At the DFT (PBEsol) level, a neutral O vacancy (site 3 of 3) in Sn3GeO8 (Immm) (24-atom cell) shows a mean radial shift ⟨Δr⟩ of the defect's first neighbours (negative if inward) of -0.027 Å and a maximum change in position of a host atom of 0.178 Å.
At the DFT (PBEsol) level, N5 Sc4 Y1 (No. 139) shows a length of lattice vector a of 3.229 Å, a c-axis lattice parameter of 22.71 Å, a D_calc of 4.753 g cm⁻³, an average nearest-neighbour interatomic distance of 2.209 Å and a minimum interatomic distance of 2.189 Å.
At the DFT (r2SCAN) level, ordered Ga₀.₅Al₀.₅P (No. 160) (remark: doubtful: it includes the strain energy of another functional's geometry) shows a ΔE_f of -0.63 eV atom⁻¹.
At the LDA+U level, As2 Cd2 Eu1 (No. 164) shows an electronic DOS in a window of about ±0.4 eV centered on the Fermi energy of 0.034 states/eV per atom, a spin polarization around the Fermi energy of 51.83 % and a maximum atom-resolved spin moment of 6.746 μB.
According to DFT (PBEsol), a lanthanum substitutional on barium (La_Ba) in Ba2 Nb1 O6 Ti1 (No. 123) (1/6 substitution) has an electronic DOS in a window of about ±0.4 eV centered on the Fermi energy of 0.243 states/eV per atom.
At the DFT (PBE) level, CrTiHfN3 (Imm2) shows a length of lattice vector a of 3.071 Å, a unit-cell parameter b of 4.362 Å, a c-axis lattice parameter of 9.118 Å, a D_calc of 8.711 g cm⁻³, an average nearest-neighbour interatomic distance of 2.117 Å and an average bond length from Hf to its 6 closest atoms of 2.191 Å.
At the DFT (PBE) level, a lead substitutional on scandium (Pb_Sc) (next to 4 S and 2 Se) in a sheet of ordered Sc₂S₁.₅Se₁.₅ (1/8 substitution) (remark: doubtful) shows a total magnetization of the cell of 0.109 μB and a maximum atom-resolved spin moment of 0.016 μB.
At the HSE03 level, a niobium substitutional on tin (Nb_Sn) in ordered Sn₀.₅Si₀.₅O₂ (No. 113) (1/4 substitution) (remark: doubtful) shows a calculated maximum gap around the Fermi energy of 1.881 eV.